| formula | space group | system | method | remark | result |
|---|---|---|---|---|---|
| TaHf2Se3Te3 | Cm | neutral antisite tantalum on the hafnium sublattice (next to 2 Se and 4 Te), 27-atom cell | r²SCAN+D3(BJ) | - | mean radial shift ⟨Δr⟩ of the defect's first neighbours (negative if inward) -0.042 Å; greatest distance moved by any host atom 0.214 Å |
| CuAsO4 | C2/c | neutral missing oxygen atom (site 1 of 2), 36-atom cell | HSE06 | - | mean radial shift ⟨Δr⟩ of the defect's first neighbours (negative if inward) -0.168 Å; greatest distance moved by any host atom 0.297 Å |
| Pt6Rh2Ru | C2/m | neutral antisite ruthenium on the rhodium sublattice, 36-atom cell | r2SCAN | - | mean radial shift ⟨Δr⟩ of the defect's first neighbours (negative if inward) -0.014 Å; greatest distance moved by any host atom 0.024 Å |
| Ag3CsBr6 | P1 | neutral missing bromine atom (site 6 of 6), 30-atom cell | r2SCAN | - | mean radial shift ⟨Δr⟩ of the defect's first neighbours (negative if inward) 0.357 Å; greatest distance moved by any host atom 0.806 Å |
| ScMnFeB2 | I-4m2 | neutral Mn-on-Sc antisite, 25-atom cell | PBEsol | - | mean radial shift ⟨Δr⟩ of the defect's first neighbours (negative if inward) -0.021 Å; greatest distance moved by any host atom 0.030 Å |
| Bi3O4Br | P4/mmm | neutral missing bromine atom, 32-atom cell | r2SCAN | - | mean radial shift ⟨Δr⟩ of the defect's first neighbours (negative if inward) 0.007 Å; greatest distance moved by any host atom 0.029 Å |
| shandite-type Sn2Co3S2 | - | neutral missing tin atom (6-fold site), 28-atom cell | r2SCAN | - | mean radial shift ⟨Δr⟩ of the defect's first neighbours (negative if inward) 0.149 Å; greatest distance moved by any host atom 0.160 Å |
| Cu3Ba2O5 | Cmmm | neutral missing oxygen atom (site 3 of 3), 50-atom cell | r2SCAN | - | mean radial shift ⟨Δr⟩ of the defect's first neighbours (negative if inward) 0.061 Å; greatest distance moved by any host atom 0.187 Å |
| Heusler AlCo2Hf | - | neutral antisite cobalt on the aluminum sublattice, 32-atom cell | r2SCAN | - | mean radial shift ⟨Δr⟩ of the defect's first neighbours (negative if inward) 0.003 Å; greatest distance moved by any host atom 0.015 Å |
| NpAsSe | P4/nmm | neutral As vacancy, 24-atom cell | PBEsol | - | mean radial shift ⟨Δr⟩ of the defect's first neighbours (negative if inward) 0.002 Å; greatest distance moved by any host atom 0.057 Å |
| Ni2Rh5 | I4/mmm | neutral missing rhodium atom (site 2 of 3), 35-atom cell | r2SCAN | - | mean radial shift ⟨Δr⟩ of the defect's first neighbours (negative if inward) -0.042 Å; greatest distance moved by any host atom 0.069 Å |
| CdGa5Al5O16 | Cm | neutral O vacancy (site 1 of 12), 27-atom cell | HSE06 | - | mean radial shift ⟨Δr⟩ of the defect's first neighbours (negative if inward) -0.128 Å; greatest distance moved by any host atom 0.508 Å |
| InPt4P | P4/mmm | neutral missing indium atom, 24-atom cell | r2SCAN | - | mean radial shift ⟨Δr⟩ of the defect's first neighbours (negative if inward) 0.001 Å; greatest distance moved by any host atom 0.028 Å |
| Al5GaSb6 | R3 | neutral missing aluminum atom (site 1 of 3), 48-atom cell | r2SCAN | - | mean radial shift ⟨Δr⟩ of the defect's first neighbours (negative if inward) -0.254 Å; greatest distance moved by any host atom 0.295 Å |
| Pt5S2Se3Te5 | P3m1 | neutral missing selenium atom (site 2 of 3), 60-atom cell | r²SCAN+D3(BJ) | - | mean radial shift ⟨Δr⟩ of the defect's first neighbours (negative if inward) 0.064 Å; greatest distance moved by any host atom 0.137 Å |
| Bi2AuMg6 | P-62m | neutral antisite magnesium on the bismuth sublattice, 27-atom cell | r2SCAN | - | mean radial shift ⟨Δr⟩ of the defect's first neighbours (negative if inward) 0.011 Å; greatest distance moved by any host atom 0.123 Å |
| V2Sc2Ge2N | I4/mmm | neutral missing germanium atom, 35-atom cell | r2SCAN | - | mean radial shift ⟨Δr⟩ of the defect's first neighbours (negative if inward) 0.112 Å; greatest distance moved by any host atom 0.245 Å |
| Ga4AlSb5 | Cm | neutral Ga vacancy (site 3 of 4), 30-atom cell | PBEsol | - | mean radial shift ⟨Δr⟩ of the defect's first neighbours (negative if inward) -0.341 Å; greatest distance moved by any host atom 0.406 Å |
| Mn3ZnC2 | P63/mmc | neutral C-on-Zn antisite, 48-atom cell | PBEsol | - | mean radial shift ⟨Δr⟩ of the defect's first neighbours (negative if inward) -0.039 Å; greatest distance moved by any host atom 0.249 Å |
| Mo5Ag | C2/m | neutral Ag-on-Mo antisite (site 3 of 3), 36-atom cell | r2SCAN | doubtful: the result may have an error that comes from the set-up or the analysis | mean radial shift ⟨Δr⟩ of the defect's first neighbours (negative if inward) 0.070 Å |
| CaB2SnO6 | R-3 | neutral B vacancy, 40-atom cell | r2SCAN | - | mean radial shift ⟨Δr⟩ of the defect's first neighbours (negative if inward) 0.092 Å; greatest distance moved by any host atom 0.322 Å |
| Fe9Ti2Y | R-3m | neutral missing iron atom (12-fold site), 36-atom cell | r2SCAN | doubtful | mean radial shift ⟨Δr⟩ of the defect's first neighbours (negative if inward) 0.000 Å; greatest distance moved by any host atom 0.157 Å |
| Ga5InP6 | Pmm2 | neutral missing phosphorus atom (site 1 of 4), 24-atom cell | r2SCAN | - | mean radial shift ⟨Δr⟩ of the defect's first neighbours (negative if inward) -0.139 Å; greatest distance moved by any host atom 0.332 Å |
| Ga6Fe6Y | Immm | neutral antisite iron on the gallium sublattice (site 2 of 3), 26-atom cell | PBEsol | - | mean radial shift ⟨Δr⟩ of the defect's first neighbours (negative if inward) -0.029 Å; greatest distance moved by any host atom 0.081 Å |